Calculated properties

At the r2SCAN meta-GGA level, Ti$_2$TcPt intermetallic (Fm$\bar{3}$m) shows a ρ(300 K) for 8 nm × 8 nm wire from r2SCAN of 44.3 μΩ·cm.
According to r²SCAN+rVV10, Li2Ca5Hf10N16 (R-3m) has a mean atomic volume of 12.0 Å³/atom.